Calculated properties

tetragonal BiAuNb (I4/mmm, no. 139)
functional: r2SCAN meta-GGA
imaginary part of the dielectric constant due to interband transitions at 3 eV: 21
imaginary part of the dielectric constant due to interband transitions at 5 eV: 9.5

orthorhombic NiTm2BaO5 (Pnma, no. 62)
functional: r2SCAN+U
effective mass of electrons: 2.70 m_0

Y2Ir3Ge5 (Ibam)
functional: r2SCAN meta-GGA
G: 57.0 GPa
elastic modulus: 152 GPa
Poisson coefficient: 0.33
crystallographic density Dx: 10.3 g cm⁻³
bulk modulus −V(∂P/∂V): 152 GPa
AU: 0.37

tetragonal AlCa2 (I4/mmm, no. 139)
functional: r2SCAN meta-GGA
Al quadrupolar coupling magnitude: 2.91 MHz
highest Al NQR frequency: 0.873 MHz

triclinic C12H8AgF6N6P (P-1, no. 2)
functional: r2SCAN+rVV10 shifted to the HSE06 gap
energy at which direct absorption first reaches 10 per micrometre: 1.62 eV
ideal solar cell efficiency for a 0.5 μm thick absorber with direct absorption only: 19.8 %

triclinic C11H10N2 (P-1, no. 2)
functional: r2SCAN+rVV10 shifted to the HSE06 gap
energy at which direct absorption first reaches 1 per micrometre: 4.37 eV
theoretical E_onset − Eg: 0.00 eV
energy at which direct absorption first reaches 10 per micrometre: 4.40 eV
direct absorption coefficient at 589 nm: 0.00 per μm
ideal solar cell efficiency for a 0.5 μm thick absorber with direct absorption only: 0.0 %

cubic V2Si2O7 (Fd-3m, no. 227)
functional: r2SCAN+U
hydrostatic pressure coefficient of the energy gap: 3.5 meV/GPa
theoretical band gap volume deformation potential: -0.99 eV
theoretical slope of the minimum direct gap vs. ln(V/V0): -0.99 eV
logarithmic derivative of the magnetic moment with respect to volume: 0.22
bulk modulus −V(∂P/∂V): 282 GPa

rhombohedral MgAg3Na3Br8 (R-3m, no. 166)
functional: r2SCAN+rVV10 shifted to the HSE06 gap
static refractive index n(0): 1.87
high-frequency dielectric constant: 3.50
real refractive index (589 nm): 1.91
optical anisotropy Δn in the long-wavelength limit: 0.021
birefringence at 589 nm: 0.024
Abbe value: 31

monoclinic WEuF6 (C2/m, no. 12)
functional: r2SCAN+U
number of 2p electrons per fluorine atom in filled states: 5.6
band center ε_2p − EF of occupied F states: -6.43 eV

CrVO4-type titanium(III) orthophosphate (Cmcm, no. 63)
functional: r2SCAN+U
number of 3d electrons per titanium atom in filled states: 2.1
normalized first moment of the occupied Ti 3d projected density of states about the VBM: -2.89 eV
number of 3p electrons per phosphorus atom in filled states: 1.0
normalized first moment of the occupied P 3p projected density of states about the VBM: -7.14 eV
number of 2p electrons per oxygen atom in filled states: 5.0
normalized first moment of the occupied O 2p projected density of states about the VBM: -4.83 eV

Rb2K3PuO6 (C2/m)
functional: r2SCAN+U
heat of formation: -2.1 eV atom⁻¹

K2CaPuO6 (Fm-3m)
functional: r2SCAN meta-GGA
theoretical lowest direct energy gap with spin–orbit effects: 0.37 eV

monoclinic K2TeClF5 (P21/c, no. 14)
functional: r2SCAN meta-GGA
theoretical energy gap: 5.2 eV

monoclinic Ni5Co2 (C2/c, no. 15)
functional: r2SCAN meta-GGA
principal EFG component Vzz at the Co site: -0.59 ×10²¹ V/m²
quadrupole asymmetry parameter for cobalt: 0.51
Co quadrupolar coupling magnitude: 5.96 MHz
highest Co NQR frequency: 1.24 MHz

monoclinic CoLaSi (P21/c, no. 14)
functional: r2SCAN meta-GGA
heat of formation: -0.6 eV atom⁻¹

orthorhombic Al5Ca4Si6 (Cmc21, no. 36)
functional: r2SCAN meta-GGA
Drude plasma energy ħΩ_p: 2.61 eV
rms band velocity at the Fermi level: 5.17 ×10⁵ m/s
ρ0λ product: 43.9 ×10⁻¹⁶ Ω m²
smallest principal plasma frequency: 1.45 eV
maximum Drude plasma frequency: 3.98 eV
product of resistivity and electron mean free path along the most favourable axis: 22.6 ×10⁻¹⁶ Ω m²

orthorhombic Ir2VScSb2 (Pmn21, no. 31)
functional: r2SCAN + spin-orbit coupling
spin splitting ΔEVB: 0.00 meV
VB spin-splitting coefficient α: 0.10 eV Å
CB spin splitting: 7 meV

La3Cu2Ag (P-3m1)
functional: r2SCAN meta-GGA
La–Cu nearest-neighbor distance: 3.08 Å
La–Ag nearest-neighbor distance: 3.23 Å

Zr6SnTe (Pm-3)
functional: r2SCAN meta-GGA
DOS(EF): 1.13 per eV per atom

Ba2NiMnClF7 (P21/m)
functional: HSE06 hybrid DFT
theoretical direct gap Eg^dir: 4.71 eV

Zn2GeSiN4 (I-42m)
functional: r2SCAN meta-GGA
electron effective mass in the ab plane: 0.24 m_0
effective mass of electrons along the crystallographic c axis: 0.35 m_0

orthorhombic Zn4AgPt3 (Pmmm, no. 47)
functional: r2SCAN meta-GGA
R(450 nm): 50 %
R(550 nm): 60 %
R(633 nm): 67 %
R(650 nm): 68 %

monoclinic Ga2Ni4Y2Sr (C2/m, no. 12)
functional: r2SCAN meta-GGA
principal EFG component Vzz at the Sr site: -8.26 ×10²¹ V/m²
quadrupole asymmetry parameter for strontium: 0.08
Sr quadrupolar coupling magnitude: 60.9 MHz
highest Sr NQR frequency: 10.1 MHz
principal EFG component Vzz at the Y site: -6.58 ×10²¹ V/m²
quadrupole asymmetry parameter for yttrium: 0.89

Mn3GeCl8 (R-3m)
functional: r2SCAN+U+rVV10
G: 12.1 GPa
elastic modulus: 31.0 GPa
Poisson coefficient: 0.28
crystallographic density Dx: 3.06 g cm⁻³
bulk modulus −V(∂P/∂V): 20.4 GPa
AU: 2.2